Computed values

low-density amorphous InGaZnO4 (4.75 g/cm³), O atom (bonded to 2 Ga and 1 Zn at 1.80 to 2.03 Å), no defects, quench #6
functional: r2SCAN with semicore states
remark: such values missed their lab check; a learned potential made the glass; the sign means little, as η is near 1
quadrupole coupling C_Q of ¹⁷O: 3.89 MHz